- 2H-WSSe (P63mc), isolated sheet, 4-layer stack: PET-OMat-S+D3(BJ) (machine-learned potential) cleavage energy Ecl 0.6 J m⁻²
- monoclinic HfSnSe2Te2 (Pm), isolated sheet, 2-layer stack: PBE+D3(BJ) cleavage energy Ecl 0.4 J m⁻²
- monoclinic W3S4Se2 (Cm), isolated sheet, number of layers: 1: r2SCAN+D3(BJ) cleavage energy Ecl 0.5 J m⁻²
- monoclinic HfTeS2 (P21/m), isolated sheet, 2-layer stack: PBE+D3(BJ) cleavage energy Ecl 0.5 J m⁻²